Ge2N2O [Cmc21], Au substituting for Ge, 1 in 12 / r2SCAN+rVV10 / net spin moment of the cell 1 μB / largest spin moment on one atom 0.272 μB
MgCu4P2 [P42/mnm], (001) surface, 3.7 Å film / r2SCAN / work function 4.16 eV
tetragonal CsSrCl3, Se on the Cl site (2-fold site), 1/18 substitution / mTASK / net spin moment of the cell 1.008 μB
monoclinic Pt5PdCu6 [P2/m, #10], (001)-oriented surface, d_slab = 6.5 Å / PBEsol / work function 5.45 eV
Zr2Ti3RuN6 [C2/m], (010) surface, 4.6 Å film / SG4 / density of states within about 0.2 eV of the Fermi level 0.828 states/eV per atom
trigonal SrSnTeO6 [P312, #149] / HSE06 / calculated smallest direct gap 4.814 eV
rhombohedral Ba2AuN [R3m, #160] / SevenNet-l3i5 (machine-learned potential) (remark: without LO-TO splitting) / top optical phonon 273 cm⁻¹
monoclinic Rh3CuGa4 [C2/m, #12], Co on the Rh site (12-fold site), 1/12 substitution / PBEsol / substitution energy 0.78 eV